Within r²SCAN+rVV10, the coincidence interface of RuAl(110) with Ta-terminated WC-type TaN(0001) (6:10 supercell match, relative rotation 24.7°, with the strain (1.6% and -0.5%) applied to TaN) (remark: not checked against measurements; an idealized interface) is found to have a work of cleaving inside the RuAl, leaving its interfacial layer attached of 4.79 J/m².
Within r²SCAN+rVV10, the coincidence interface of RuAl(110) with N-terminated TiN(111) (13:21 supercell match, relative rotation 11.3°, with the strain (1.7% and -1.2%) applied to TiN) (remark: not checked against measurements; an idealized interface) is found to have a work of cleaving inside the RuAl, leaving its interfacial layer attached of 5.13 J/m².